First-principles data

hydroxylated ($\bar{1}$11) surface of monoclinic HfO$_{2}$ (2.3 terminal OH/nm², 2.3 bridging OH/nm², 2.3 H$_{2}$O/nm²), S atom (bonded to H and C, and to Hf of the surface) of intact adsorbed EtSH, coverage 0.76 per nm²
functional: HSE06 ΔSCF on r2SCAN+rVV10 geometries
remark: its lab check passed, but had no case like this
E$_{B}$(S 2p3/2) (adsorbate-free surface E$_{vac}$ = 0, calibrated to one experimental line): 168.77 eV

an O vacancy with added 2 H near the interface of orthorhombic HfO2(100) on amorphous SiO2, 0.3 Å into the orthorhombic HfO2 from interface 1
functional: hybrid DFT (HSE06)
remark: one site in one model; the passivant doesn't stay bonded at the defect; includes a wider rearrangement of the stack; its depth differs with its charge; this method missed its lab check
defect charge transition energy (+4/+2) above the valence band edge of orthorhombic HfO$_{2}$: 2.98 eV

fluorinated α-Al2O3(0001), with 10.2 F per nm², reaction Al* + 3 F* + 2 NH3(g) → Al vacancy + AlF(NH2)2(g) + 2 HF(g) at a top Al atom (originally bonded to 3 F and 3 O), in a rebuilt form of the surface, 1.37 nm² cell
functional: HSE06-D3(BJ)//r2SCAN+rVV10
remark: r2SCAN+rVV10 missed its lab check on which materials etch; the surface has many rebuilt forms, and lower ones may exist
overall reaction energy per atom removed: 6.32 eV

zinc-blende InP [F-43m], As on In's site, net spin 0 μB at charge +2 and 1 μB at charge +1
functional: HSE06 + one-dimensional multiphonon theory
remark: other routes probably dominate; such values missed their lab check badly, and real capture can be far faster
hole capture cross-section σ$_{p}$ at 300 K via direct multiphonon emission, defect charge q = +1 before capture: 6.8e-20 cm²
hole capture cross-section σ$_{p}$ at 150 K via direct multiphonon emission, defect charge q = +1 before capture: 5.3e-21 cm²
hole capture cross-section σ$_{p}$ at 450 K via direct multiphonon emission, defect charge q = +1 before capture: 2.7e-19 cm²
C$_{p}$ (300 K, direct multiphonon capture, defect charge q = +1 before capture): 9.6e-13 cm³/s
activation energy of the hole capture cross section near 300 K for charge state +1: 0.10 eV

non-crystalline In-Ga oxide of metal composition In:Ga = 2:1, In atom (bonded to 5 O at 2.07 to 2.33 Å), defect-free, quenched sample 8
functional: r2SCAN with semicore states
remark: such values missed their lab check, which had only other elements; a learned potential made the glass
¹¹⁵In quadrupole coupling C_Q (eQV_zz/h): 423 MHz

Ru [P6$_{3}$/mmc], ordered alloy with Pb on 1 of 16 Ru sites, neutral Ru15Pb cell of symmetry P-6m2
functional: DFT (r2SCAN)
average lattice parameter a referred to the host unit cell: 2.735 angstrom
average c-axis length normalized to the host unit cell: 4.331 angstrom

low quartz (SiO$_{2}$), pair made of Si-site As and Si-site Sn, charge 0, spin 1/2, about C1 symmetry, nucleus: Sn with 4 O at 1.90 to 1.93 Å, part of the defect, 3.25 Å from the atom with the most spin
functional: hybrid DFT (HSE06)
remark: this charge is never the stable one; the isotropic part lacks core polarization
Fermi contact term of the ¹¹⁹Sn hyperfine interaction: -30.5 MHz
anisotropic ¹¹⁹Sn hyperfine coupling constant b (A∥ = a + 2b): -1.19 MHz

gas-phase abstraction Ru(PhEt)(chd) + F → Ru(cyclo[CH2CHCHCHCHCH])(PhEt) + HF, PhEt: ethylbenzene, chd: 1,3-cyclohexadiene
functional: PW6B95-D3(BJ)//ωB97X-D3(BJ)
remark: the same calculation in ωB97M-V missed its lab check on transition metals' reaction enthalpies
enthalpy of reaction at 298 K: -210.9 kJ/mol